Simulation summary

According to SCAN+rVV10, C5Hf8N3 in R-3m, rhombohedral has an average DOS within approximately ±0.4 eV of the Fermi level of 0.192 states/eV per atom.
According to r²SCAN, Ar(i) (q = 0) in CN4Ti8 in R-3m, rhombohedral (26-atom cell) has an average DOS within approximately ±0.4 eV of the Fermi level of 0.531 states/eV per atom.
According to HSE06, Pb substituting for Ti (site 1 of 7) in Ti7WC6N2 in Pm (1 in 14) has an average DOS within approximately ±0.4 eV of the Fermi level of 0.225 states/eV per atom.
According to r²SCAN+D3(BJ), V(Pt) (q = 0) (next to 4 Ir and 8 Pt) in Ir4Pt5 in I4/mmm, tetragonal (27-atom cell) has an average DOS within approximately ±0.4 eV of the Fermi level of 1.236 states/eV per atom.
At the AM05 level, ordered SrNi2Mg1.5Zn1.5 in Cmmm, orthorhombic shows an average DOS within approximately ±0.4 eV of the Fermi level of 0.519 states/eV per atom.
At the HSE06 level, Mn(Sc) in Al2ScSi2 in P-3m1, trigonal (16.7% Mn) (remark: doubtful: the k-mesh, or the interpolation on it, may be too coarse) shows an average DOS within approximately ±0.4 eV of the Fermi level of 0.260 states/eV per atom.
At the LDA level, As substituting for S (next to 1 Mg and 3 Ti) in Mg2ScTi3S8 in R-3m (1 in 16) (remark: doubtful: the average over energy may be far from the value at the Fermi level itself, and can even change the other way) shows an average DOS within approximately ±0.4 eV of the Fermi level of 0.662 states/eV per atom.
At the vdW-DF3-opt1 level, Z phase (CrNNb) shows an average DOS within approximately ±0.4 eV of the Fermi level of 0.393 states/eV per atom.
At the N12 level, Pb substituting for Mn in B2 MnPd in Pm-3m (1 in 16) shows an average DOS within approximately ±0.4 eV of the Fermi level of 0.724 states/eV per atom, a spin polarization around the Fermi energy of -2.90 %, a net spin magnetic moment per cell of 3.759 μB and a largest on-site spin moment of 3.696 μB.
At the HSE06 level, Co substituting for Ni (next to 2 In, 6 Ni and 3 Sb) in Ni6In2SnSb in P-6m2 (1 in 24) shows an average DOS within approximately ±0.4 eV of the Fermi level of 0.410 states/eV per atom.
At the HSE06 level, Au(Ag) (site 2 of 3) in Ag5Pt in P-6m2, hexagonal (1 in 20) (remark: doubtful) shows an average DOS within approximately ±0.4 eV of the Fermi level of 0.293 states/eV per atom.
At the PBEsol level, Fe(Mn) in a sheet of MnS2 (25% Fe) shows an average DOS within approximately ±0.4 eV of the Fermi level of 0.514 states/eV per atom, a spin polarization around the Fermi energy of -33.33 %, a net spin magnetic moment per cell of 9.054 μB and a largest on-site spin moment of 2.455 μB.
At the LDA level, V(Ta) (q = 0) (next to 4 Mo and 4 W) in ordered TaW0.25Mo0.75 in Pmmm, orthorhombic (32-atom cell) shows an average DOS within approximately ±0.4 eV of the Fermi level of 0.810 states/eV per atom.
At the r²SCAN level, a neutral Nb-on-Ta antisite (14-fold site) in Ta2NbW4 in Cm (28-atom cell) shows an average DOS within approximately ±0.4 eV of the Fermi level of 0.638 states/eV per atom.
At the HSE06 level, Pt(Ni) (site 4 of 4) in GeNi9Sb2 in P4/mmm, tetragonal (5.56% Pt) shows an average DOS within approximately ±0.4 eV of the Fermi level of 0.415 states/eV per atom.
At the rev-vdW-DF2 level, Co3Ir3Mo2 in P-6m2, hexagonal shows an average DOS within approximately ±0.4 eV of the Fermi level of 0.852 states/eV per atom, a spin polarization around the Fermi energy of 2.32 % and a largest on-site spin moment of 0.670 μB.
According to LDA, Ca(Pd) (q = 0) (site 2 of 4) in Ca2MnPd9 in P4/mmm, tetragonal (24-atom cell) has an average DOS within approximately ±0.4 eV of the Fermi level of 0.653 states/eV per atom, a spin polarization around the Fermi energy of 0.25 %, a net spin magnetic moment per cell of 8.648 μB and a largest on-site spin moment of 3.908 μB.
At the PBEsol level, P(S) (next to 3 In and 1 Rh) in In2RhS4 in Imma, orthorhombic (1 in 16) shows an average DOS within approximately ±0.4 eV of the Fermi level of 0.252 states/eV per atom.
According to MS-PBEl, Cd(Ta) in PdTa in P4/nmm, tetragonal (1 in 16) has an average DOS within approximately ±0.4 eV of the Fermi level of 0.490 states/eV per atom.
At the PBEsol level, Co(Fe) (13-fold site) in Fe2Si in P-62m, hexagonal (1 in 18) (remark: doubtful: it relaxed to a cell whose proportions differ from the given one's by over 8%) shows an average DOS within approximately ±0.4 eV of the Fermi level of 0.886 states/eV per atom, a spin polarization around the Fermi energy of -31.87 %, a net spin magnetic moment per cell of 30.75 μB and a largest on-site spin moment of 2.072 μB.
According to GAM, Fe(Co) (site 1 of 3) in Co3NiP4 in Pm, monoclinic (1 in 12) (remark: doubtful: it relaxed to a cell whose proportions differ from the given one's by over 8%) has an average DOS within approximately ±0.4 eV of the Fermi level of 0.516 states/eV per atom.
According to vdW-DF2, Ag2Cu in P3m1, trigonal has an average DOS within approximately ±0.4 eV of the Fermi level of 0.260 states/eV per atom.
At the LDA level, ordered HfTaS0.5Se3.5 in P3m1, trigonal shows an average DOS within approximately ±0.4 eV of the Fermi level of 0.379 states/eV per atom.
According to r²SCAN+SOC, Ge(Ga) in C2GaSTi4 in P-6m2, hexagonal (1 in 4) has an average DOS within approximately ±0.4 eV of the Fermi level of 0.314 states/eV per atom.
According to GAM, Zr(i) (q = 0) in SnZr2 in I4/mmm, tetragonal (27-atom cell) (remark: doubtful: the average over energy may be far from the value at the Fermi level itself, and can even change the other way) has an average DOS within approximately ±0.4 eV of the Fermi level of 0.788 states/eV per atom.
At the r²SCAN+D3(BJ)-ATM level, V(S) (q = 0) in CuS3SeSn2 in R-3m, rhombohedral (28-atom cell) shows an average DOS within approximately ±0.4 eV of the Fermi level of 0.247 states/eV per atom.
According to r²SCAN+rVV10, AgGa2PtSr in Cmme, orthorhombic has an average DOS within approximately ±0.4 eV of the Fermi level of 0.496 states/eV per atom.
According to PBEsol, Cu(Ni) (next to 9 Ni and 3 Pd) in Co4Ni3Pd3 in P3m1, trigonal (11.1% Cu) has an average DOS within approximately ±0.4 eV of the Fermi level of 1.123 states/eV per atom, a spin polarization around the Fermi energy of -62.32 %, a net spin magnetic moment per cell of 29.27 μB and a largest on-site spin moment of 1.901 μB.
According to SCAN, a neutral Hf-on-Fe antisite in Hf2V3Fe in R-3m (24-atom cell) has an average DOS within approximately ±0.4 eV of the Fermi level of 1.047 states/eV per atom.
At the r²SCAN+SOC level, Ca(Ba) (q = 0) in Ba4Ca5Sr4 in P-1, triclinic (26-atom cell) shows an average DOS within approximately ±0.4 eV of the Fermi level of 1.343 states/eV per atom.
According to r²SCAN, Si substituting for In (site 1 of 7) in In7N3P3As in Cm (14.3% Si) has an average DOS within approximately ±0.4 eV of the Fermi level of 0.159 states/eV per atom.
According to AM05, BNi3 in P1, triclinic has an average DOS within approximately ±0.4 eV of the Fermi level of 0.852 states/eV per atom.